Y2GeSiO7 (space group Cm) (+1% biaxial strain in the (010) plane, other dimensions held) was studied in DFT (PBE), where its CBM effective mass equals 0.48 m_e.

Within DFT (PBE), Sr3NiFe2O6 (space group P4/mmm) is found to have an atomic volume of 14 Å3/atom.